Crystal	Symmetry	Case	Method	Result
cubic La1 Os4 Y1	F-43m	neutral Va_Y, cell size N_atoms = 48	r²SCAN+SOC	density of states within about 0.4 eV of the Fermi energy 1.015 states/eV per atom
orthorhombic ordered LaGa0.5Al2.5	Amm2	(010) slab, film thickness 13.2 Å	hybrid DFT (HSE06)	calculated band gap Eg 0.00 eV